lanthanum tantalate (#88), +2.4% biaxial strain parallel to (001) by LAK -> calculated band gap 5.30 eV
Al₂In₂N₃P (#8), under uniaxial strain of +1.5% in the [001] direction by HSE06 -> calculated band gap 0.48 eV
AgCuIn₂Te₄ (#121), biaxially strained by +2% in the (001) plane, cell otherwise fixed by B3LYP -> calculated band gap 0.80 eV
Mg₃PdSi₂Y₃ (#189) by HSE12s -> calculated band gap 0.00 eV
CdCu₂S₄Ti (#121), -1.5% axial strain along [100] at fixed cross-section by r2SCAN50 -> calculated band gap 4.58 eV
Co3In2Ge2 (Immm) by HSE03 -> calculated band gap 0.00 eV
Sc₂SnTe (#12) by HSE06 -> calculated band gap 0.00 eV
Hf₃In (#69) by HISS -> calculated band gap 0.00 eV
BAl3PSb3 (R3m) by OFR2 -> calculated band gap 0.00 eV
Cd₂MgO₃SZn (#6), under uniaxial strain of -0.8% in the [010] direction by HSE12s -> calculated band gap 1.82 eV
MnCuGa (P63/mmc) by mBEEF -> calculated band gap 0.00 eV
AlGaLu₄Pt₄ (#12) by HSE06 -> calculated band gap 0.00 eV
OSe₃Te (#1) by AM05 -> calculated band gap 1.33 eV
Br₄CsK₂Rb (#10), constrained to the CsRbK₂Cl₄ lattice by TPSS -> calculated band gap 5.09 eV
Cu4ZrS4 (I-42m) by HISS -> calculated band gap 3.20 eV
Au₅Ti (#189), constrained to the ScAu₅ lattice by HISS -> calculated band gap 0.00 eV
ZrVBr6 (P-31m), at 1.5 GPa by r2SCAN+D3(BJ)-ATM -> calculated band gap 1.09 eV
W2Mo2Ir3Pt (Cmm2) by LDA -> calculated band gap 0.00 eV
wurtzite GeSi, -1.2% biaxial strain parallel to (0001) by mBJ -> calculated band gap 1.03 eV; vs measured: Si0.5Ge0.5 (alloy, amorphous): optical gap 1.43 eV (film, hydrogenated a-Si,Ge:H, about 50 at.% Ge, magnetron sputtered, Tauc plot)
CdK₂S₄Sn (#5) by RS-DDH -> calculated band gap 3.57 eV; vs measured: CdK2S4Sn (monoclinic): band gap 2.2 eV
ZrTi2S5Se (Cm), on the lattice of ZrSn2S5Se by rVV10 -> calculated band gap 0.40 eV
CuKO (#139), +1.5% biaxial strain parallel to (001) by DD-r2SCANH -> calculated band gap 3.97 eV
PtS₂SeSn (#12), -2.25% biaxial strain parallel to (010) by optB88-vdW -> calculated band gap 0.86 eV
BeO₄Zn₃ (#121), P = 2.5 GPa by r²SCAN -> calculated band gap 2.18 eV
GeSeSnTe (#160), biaxially strained by +3% in the (0001) plane, cell otherwise fixed by HSE06 -> calculated band gap 0.89 eV
CaCdCu (#129) by HSE06 -> calculated band gap 0.00 eV
AuSbSn₂ (#166), +1% biaxial strain parallel to (0001) by LAK -> calculated band gap 0.00 eV
Sr2Co2GaGe (P4mm), on the lattice of Sr2Ir2GaGe by HSE06 -> calculated band gap 0.00 eV
TaV3N4 (Cmm2) by r2SCAN+D3(BJ) -> calculated band gap 0.00 eV
C₂NbTa (#160) by optB88-vdW -> calculated band gap 0.00 eV
hafnium indium carbide MAX phase by HSE06 -> calculated band gap 0.00 eV; vs measured: band gap 0 eV (211 MAX phase, a metal, no gap)
Na₂NiO₄Zn (#10), under uniaxial strain of +1.2% in the [100] direction by HSE06 (remark: doubtful) -> calculated band gap 1.15 eV